Computed values

DFT-PBEsol predicts that Ni4Rh5Cu (P4/mmm) has a ΔHf of 0.07 eV/atom. N12 predicts that CaScPb6 (P4/mmm) has a ΔHf of -0.20 eV/atom. DFT (LDA) predicts that TaCo4Cu (F-43m) (remark: doubtful: it includes the strain energy of another functional's geometry) has a ΔHf of -0.10 eV/atom. DFT-PBEsol gives Ca2HfNb3Ir4 (C222) a ΔHf of -0.48 eV/atom.